According to r2SCAN meta-GGA, NbTaC2 (P4/mmm, no. 123) has an enthalpy of formation of -0.7 eV/atom.
According to DFT (PBEsol), Mg3SeTe2 (Imm2, no. 44) has an enthalpy of formation of -0.9 eV/atom.
According to DFT (PBE), AuAg2Sb (P3m1, no. 156) has an enthalpy of formation of 0.1 eV/atom.
According to DFT (PBEsol), B2NP (P3m1, no. 156) has an enthalpy of formation of -0.3 eV/atom.